Calculated properties

Calculations on an ordered monolayer of the aminosilane C22H49NSi (O-H* + R-SiMe2(NMe2) → O-SiMe2R* + HNMe2, R = octadecyl) on surface-hydroxylated alpha-Al2O3(0001) with bridged OH groups at an areal density of 15.3 nm⁻² (3.41 × 10¹⁴ molecules/cm², 2 per cell) with rev-vdW-DF2 (remark: this kind of calculation missed its lab check; such changes were mostly too negative) yield a coating-induced vacuum level shift without band bending of 0.51 eV.
Calculations on an ordered monolayer of the phosphonic acid C11H25O3P (R-PO(OH)2 → RPO3H* + ½ H2, R = undecyl) on bare Co(0001) (4.76 molecules per nm², 1 per cell) with BEEF-vdW on rev-vdW-DF2 geometries (remark: this kind of calculation missed its lab check; such changes were mostly too negative) yield a work function shift ΔΦ on coating of -1.55 eV.
Calculations on an ordered monolayer of the sulfonic acid C12H26O3S (R-SO3H → RSO3* + ½ H2, R = dodecyl) on pristine Cu(111) (4.55 × 10¹⁴ molecules/cm², 1 per cell) with r2SCAN+rVV10 on rev-vdW-DF2 geometries (remark: this kind of calculation missed its lab check; such changes were mostly too negative) yield a work function shift ΔΦ on coating of -1.50 eV.
With BEEF-vdW on rev-vdW-DF2 geometries, we obtain for an ordered monolayer of the carboxylic acid C3H6O2 (R-COOH → RCOO* + ½ H2, R = ethyl) on bare W(110) (3.54 molecules per nm², 1 per cell) (remark: this kind of calculation missed its lab check; such changes were mostly too negative; a carboxylate has bent over, and binds through its carbon too) a work function shift ΔΦ on coating of -1.26 eV.
Calculations on an ordered monolayer of the phosphonic acid C11H25O3P (R-PO(OH)2 → RPO3H* + ½ H2, R = undecyl) on pristine Ru(0001) (3.97 × 10¹⁴ molecules/cm², 1 per cell) with optB88-vdW on rev-vdW-DF2 geometries (remark: this kind of calculation missed its lab check; such changes were mostly too negative; noisy by about 0.05 eV) yield a work function shift ΔΦ on coating of -2.46 eV.
Calculations on an ordered monolayer of the aminosilane C6H17NSi (O-H* + R-SiMe2(NMe2) → O-SiMe2R* + HNMe2, R = ethyl) on silanol-terminated alpha-quartz SiO2(0001) (9.7 OH nm⁻², all geminal) (2.44 × 10¹⁴ molecules/cm², 2 per cell) with optB88-vdW on rev-vdW-DF2 geometries (remark: this kind of calculation missed its lab check; such changes were mostly too negative) yield a coating-induced vacuum level shift without band bending of -1.01 eV.
With rev-vdW-DF2, we obtain for an ordered monolayer of the thiol C11H24S (R-SH → RS* + H*, R = undecyl, H* on a surface anion) on bare monoclinic WO3(001) (3.69 molecules per nm², 2 per cell) (remark: this kind of calculation missed its lab check; such changes were mostly too negative; protons moved, so the layer isn't quite the equation's product) a coating-induced vacuum level shift without band bending of -1.91 eV.
With r2SCAN+rVV10 on rev-vdW-DF2 geometries, we obtain for an ordered monolayer of the thiol C8H18S (R-SH → RS* + H*, R = octyl, H* on a surface anion) on unmodified AlN (10-10) surface (4.32 × 10¹⁴ molecules/cm², 2 per cell) (remark: this kind of calculation missed its lab check; such changes were mostly too negative) a coating-induced vacuum level shift without band bending of -0.31 eV.
With rev-vdW-DF2, we obtain for an ordered monolayer of the carboxylic acid C12H24O2 (R-COOH → RCOO* + H*, R = undecyl, H* on a surface anion) on HfO2(001) (monoclinic, clean surface) (2.53 × 10¹⁴ molecules/cm², 2 per cell) (remark: this kind of calculation missed its lab check; such changes were mostly too negative; includes a rearrangement of the surface) a coating-induced vacuum level shift without band bending of -1.74 eV.
With BEEF-vdW on rev-vdW-DF2 geometries, we obtain for an ordered monolayer of the alcohol C18H38O (R-OH → RO* + ½ H2, R = octadecyl) on bare Mo(110) (3.58 molecules per nm², 1 per cell) (remark: this kind of calculation missed its lab check; such changes were mostly too negative) a work function shift ΔΦ on coating of -1.71 eV.
Calculations on an ordered monolayer of the thiol C2H6S (R-SH → RS* + ½ H2, R = ethyl) on bare Ni(111) (3.85 molecules per nm², 1 per cell) with rev-vdW-DF2 (remark: this kind of calculation missed its lab check; such changes were mostly too negative) yield a work function shift ΔΦ on coating of -1.95 eV.
Calculations on an ordered monolayer of the thiol C11H24OS (R-SH → RS* + H*, R = 11-hydroxyundecyl, H* on a surface anion) on bare anatase TiO2(101) (3.45 molecules per nm², 2 per cell) with BEEF-vdW on rev-vdW-DF2 geometries (remark: this kind of calculation missed its lab check; such changes were mostly too negative; protons moved, so the layer isn't quite the equation's product) yield a coating-induced vacuum level shift without band bending of -0.73 eV.
Calculations on an ordered monolayer of the carboxylic acid C5H10O2 (R-COOH → RCOO* + ½ H2, R = butyl) on unmodified TiN (100) surface (4.48 × 10¹⁴ molecules/cm², 2 per cell) with BEEF-vdW on rev-vdW-DF2 geometries (remark: this kind of calculation missed its lab check; such changes were mostly too negative) yield a work function shift ΔΦ on coating of 0.24 eV.
With r2SCAN+rVV10 on rev-vdW-DF2 geometries, we obtain for an ordered monolayer of the thiol C8H18S (R-SH → RS* + ½ H2, R = octyl) on bare Rh(111) (4.6 molecules per nm², 2 per cell) (remark: this kind of calculation missed its lab check; such changes were mostly too negative) a work function shift ΔΦ on coating of -1.66 eV.
With optB88-vdW on rev-vdW-DF2 geometries, we obtain for an ordered monolayer of the alkyne C20H38 (R-C≡CH → RCC* + ½ H2, R = octadecyl) on pristine Au(111) (4.58 × 10¹⁴ molecules/cm², 1 per cell) (remark: this kind of calculation missed its lab check; such changes were mostly too negative; noisy by about 0.05 eV; without the herringbone reconstruction) a work function shift ΔΦ on coating of -2.15 eV.
With rev-vdW-DF2, we obtain for an ordered monolayer of C6H6O (R-OH → RO* + H*, R = phenyl, H* on a surface anion) on unmodified Cu2O (111) surface (3.23 × 10¹⁴ molecules/cm², 1 per cell) (remark: this kind of calculation missed its lab check; such changes were mostly too negative; a non-stoichiometric surface may be more stable; includes a rearrangement of the surface) a coating-induced vacuum level shift without band bending of -0.21 eV.
Calculations on an ordered monolayer of the alkene C10H20 (Si-H* + R-CH=CH2 → Si-CH2CH2R*, R = octyl) on (111)-oriented silicon passivated with one hydrogen atom on each topmost atom (3.91 × 10¹⁴ molecules/cm², 2 per cell) with optB88-vdW on rev-vdW-DF2 geometries (remark: this kind of calculation missed its lab check; such changes were mostly too negative) yield a coating-induced vacuum level shift without band bending of -0.74 eV.
With r2SCAN+rVV10 on rev-vdW-DF2 geometries, we obtain for an ordered monolayer of the silanetriol C12H28O3Si (O-H* + R-Si(OH)3 → O-Si(OH)2R* + H2O, R = dodecyl) on β-phase Si3N4(0001) (areal densities: OH 6.0 nm⁻², NH 6.0 nm⁻²) (2 × 10¹⁴ molecules/cm², 1 per cell) (remark: this kind of calculation missed its lab check; such changes were mostly too negative; the silanes aren't cross-linked) a coating-induced vacuum level shift without band bending of -1.42 eV.
With r2SCAN+rVV10 on rev-vdW-DF2 geometries, we obtain for an ordered monolayer of the phosphonic acid C12H27O3P (R-PO(OH)2 → RPO3* + H2, R = dodecyl) on pristine Ta(110) (4.35 × 10¹⁴ molecules/cm², 1 per cell) (remark: this kind of calculation missed its lab check; such changes were mostly too negative) a work function shift ΔΦ on coating of -2.36 eV.
With BEEF-vdW on rev-vdW-DF2 geometries, we obtain for an ordered monolayer of the thiol C4H10S (R-SH → RS* + ½ H2, R = butyl) on pristine Pt(111) (3.75 × 10¹⁴ molecules/cm², 1 per cell) (remark: this kind of calculation missed its lab check; such changes were mostly too negative) a work function shift ΔΦ on coating of -1.92 eV.
Calculations on an ordered monolayer of the thiol C18H38S (R-SH → RS* + ½ H2, R = octadecyl) on bare Ag(111) (5.56 molecules per nm², 2 per cell) with optB88-vdW on rev-vdW-DF2 geometries (remark: this kind of calculation missed its lab check; without the metal adatoms that real thiolates bind; such changes were mostly too negative; noisy by about 0.05 eV) yield a work function shift ΔΦ on coating of -0.91 eV.